corundum-type Ga₂O₃, Ti incorporated on the Ga sublattice, q = +1, without phonon-carrier scattering, orientational average by HSE06 (partly with r²SCAN force constants) + T-matrix and Boltzmann transport (remark: the same calculation in r2SCAN missed its lab check on dopants that give free carriers; the defect's scattering is probably a little low) => lattice thermal conductivity at 300 K (1e17 defects/cm³) 14.7 W/(m K), lattice thermal conductivity at 300 K (1e18 defects/cm³) 14.7 W/(m K), lattice thermal conductivity at 300 K (1e19 defects/cm³) 14.6 W/(m K), lattice thermal conductivity at 300 K (1e20 defects/cm³) 14.2 W/(m K), lattice thermal conductivity at 300 K (1e21 defects/cm³) 11.7 W/(m K)
cubic diamond (C), B at an interstitial site, 1 × 10²⁰ cm⁻³ neutral defects, each with 1 unpaired spin by PBEsol (partly with r²SCAN force constants) + T-matrix and Boltzmann transport (remark: the same calculation in r2SCAN missed its lab check; leaves out scattering by the defect's spin or reorientation; from a small supercell, whose images affect the defect strongly) => lattice thermal conductivity at 300 K (free paths limited by boundaries to 20 nm) 62.3 W/(m K), lattice thermal conductivity at 300 K (free paths limited by boundaries to 100 nm) 160 W/(m K), lattice thermal conductivity at 300 K (free paths limited by boundaries to 1000 nm) 304 W/(m K)
diamond cubic Si (Fd-3m) by HSE06 (partly with r²SCAN force constants) + Boltzmann transport (3- and 4-phonon and isotope scattering) (remark: only informally compared with measurements) => lattice thermal conductivity at 300 K (free paths limited by boundaries to 20 nm) 18.0 W/(m K), lattice thermal conductivity at 300 K (free paths limited by boundaries to 100 nm) 46.5 W/(m K), lattice thermal conductivity at 300 K (free paths limited by boundaries to 1000 nm) 96.8 W/(m K)
wurtzite AlN, Cl incorporated on the N sublattice, charge state +2, free-carrier scattering neglected, defect concentration 1 × 10²⁰ cm⁻³, directionally averaged by HSE06 (partly with r²SCAN force constants) + T-matrix and Boltzmann transport (remark: the same calculation in r2SCAN missed its lab check on dopants that give free carriers; the defect's scattering is probably a little low) => lattice thermal conductivity at 300 K (with only the defect's force-constant change) 192 W/(m K)
B4 OZn, Hf incorporated on the Zn sublattice, q = +2, defect density 1×10²⁰ cm⁻³, without phonon-carrier scattering by r²SCAN + T-matrix and Boltzmann transport (remark: this method missed its lab check on dopants that give free carriers; the defect's scattering is probably a little low; the change in the bonds probably reaches beyond the atoms calculated) => lattice thermal conductivity at 300 K (perpendicular to c) 25.0 W/(m K), lattice thermal conductivity at 300 K (along c) 24.6 W/(m K)
cubic AsB (F4̄3m), Be incorporated on the B sublattice, charge state -1, free-carrier scattering neglected by PBEsol (partly with r²SCAN force constants) + T-matrix and Boltzmann transport (remark: the same calculation in r2SCAN missed its lab check on dopants that give free carriers) => lattice thermal conductivity at 300 K (1e17 defects/cm³) 1250 W/(m K), lattice thermal conductivity at 300 K (1e18 defects/cm³) 1180 W/(m K), lattice thermal conductivity at 300 K (1e19 defects/cm³) 812 W/(m K), lattice thermal conductivity at 300 K (1e20 defects/cm³) 286 W/(m K), lattice thermal conductivity at 300 K (1e21 defects/cm³) 98.8 W/(m K)
zinc-blende GaAs (F-43m), Hf on Ga's site, charge +1, no free-carrier scattering, 1e20 defects/cm³ by HSE06 (partly with r²SCAN force constants) + T-matrix and Boltzmann transport (remark: the same calculation in r2SCAN missed its lab check on dopants that give free carriers; the defect's scattering is probably a little low; from a small supercell, whose images affect the defect strongly) => lattice thermal conductivity at 300 K (free paths limited by boundaries to 20 nm) 5.44 W/(m K), lattice thermal conductivity at 300 K (free paths limited by boundaries to 100 nm) 10.1 W/(m K), lattice thermal conductivity at 300 K (free paths limited by boundaries to 1000 nm) 16.1 W/(m K)
4H-SiC (P63mc), Na on Si's site, 4H polytype, quasi-cubic (k) Si site, charge -3, no free-carrier scattering, 1e20 defects/cm³, averaged over directions by r²SCAN + T-matrix and Boltzmann transport (remark: this method missed its lab check on dopants that give free carriers; the defect's scattering is probably a little low) => lattice thermal conductivity at 300 K (with only the defect's force-constant change) 215 W/(m K)
zinc-blende AsIn, F incorporated on the As sublattice, q = +2, F relaxed off-site, no electron–phonon scattering, defect density 1e20 cm⁻³ by HSE06 (partly with r²SCAN force constants) + T-matrix and Boltzmann transport (remark: the same calculation in r2SCAN missed its lab check on dopants that give free carriers; the defect's scattering is probably a little low) => lattice thermal conductivity at 300 K (free paths limited by boundaries to 20 nm) 2.33 W/(m K), lattice thermal conductivity at 300 K (free paths limited by boundaries to 100 nm) 3.79 W/(m K), lattice thermal conductivity at 300 K (free paths limited by boundaries to 1000 nm) 5.77 W/(m K)
alpha-Al₂O₃, Mn incorporated on the Al sublattice, charge state -1, 5 unpaired electrons, free-carrier scattering neglected, defect concentration 1 × 10²⁰ cm⁻³ by PBEsol (partly with r²SCAN force constants) + T-matrix and Boltzmann transport (remark: the same calculation in r2SCAN missed its lab check on dopants that give free carriers; the defect's scattering is probably a little low; leaves out scattering by the defect's spin or reorientation) => lattice thermal conductivity at 300 K (perpendicular to c) 29.7 W/(m K), lattice thermal conductivity at 300 K (along c) 29.7 W/(m K)
zinc-blende InP, Ga incorporated on the In sublattice, neutral defects at 1e20 cm⁻³ by PBEsol (partly with r²SCAN force constants) + T-matrix and Boltzmann transport (remark: the same calculation in r2SCAN missed its lab check) => lattice thermal conductivity at 300 K (free paths limited by boundaries to 20 nm) 3.88 W/(m K), lattice thermal conductivity at 300 K (free paths limited by boundaries to 100 nm) 9.04 W/(m K), lattice thermal conductivity at 300 K (free paths limited by boundaries to 1000 nm) 19.9 W/(m K)
rutile SnO2 (P42/mnm), P on Sn's site, charge +1, no free-carrier scattering, 1e20 defects/cm³, averaged over directions by r²SCAN + T-matrix and Boltzmann transport (remark: this method missed its lab check on dopants that give free carriers) => lattice thermal conductivity at 300 K (with only the defect's mass change) 40.9 W/(m K)
zinc-blende BP (F-43m), Mg on B's site, charge -1, no free-carrier scattering, 1e20 defects/cm³ by r²SCAN + T-matrix and Boltzmann transport (remark: this method missed its lab check on dopants that give free carriers) => lattice thermal conductivity at 300 K (free paths limited by boundaries to 20 nm) 25.4 W/(m K), lattice thermal conductivity at 300 K (free paths limited by boundaries to 100 nm) 53.6 W/(m K), lattice thermal conductivity at 300 K (free paths limited by boundaries to 1000 nm) 90.5 W/(m K)
zinc-blende GaP (F4̄3m), Ge incorporated on the P sublattice, charge state -1, free-carrier scattering neglected by r²SCAN + T-matrix and Boltzmann transport (remark: this method missed its lab check on dopants that give free carriers; the defect's scattering is probably a little low) => lattice thermal conductivity at 300 K (1e17 defects/cm³) 104 W/(m K), lattice thermal conductivity at 300 K (1e18 defects/cm³) 102 W/(m K), lattice thermal conductivity at 300 K (1e19 defects/cm³) 92.8 W/(m K), lattice thermal conductivity at 300 K (1e20 defects/cm³) 60.2 W/(m K), lattice thermal conductivity at 300 K (1e21 defects/cm³) 28.7 W/(m K)
cubic BN (F4̄3m), Si incorporated on the B sublattice, q = +1, defect density 1×10²⁰ cm⁻³, without phonon-carrier scattering by HSE06 (partly with r²SCAN force constants) + T-matrix and Boltzmann transport (remark: the same calculation in r2SCAN missed its lab check on dopants that give free carriers; the defect's scattering is probably a little low) => lattice thermal conductivity at 300 K (free paths limited by boundaries to 20 nm) 60.2 W/(m K), lattice thermal conductivity at 300 K (free paths limited by boundaries to 100 nm) 159 W/(m K), lattice thermal conductivity at 300 K (free paths limited by boundaries to 1000 nm) 331 W/(m K)
wurtzite GaN (P63mc), Er on Ga's site, neutral, 1e20 defects/cm³, averaged over directions by PBEsol (partly with r²SCAN force constants) + T-matrix and Boltzmann transport (remark: the same calculation in r2SCAN missed its lab check; from a small supercell, whose images affect the defect strongly) => lattice thermal conductivity at 300 K (with only the defect's mass change) 118 W/(m K), lattice thermal conductivity at 300 K (with only the defect's force-constant change) 134 W/(m K)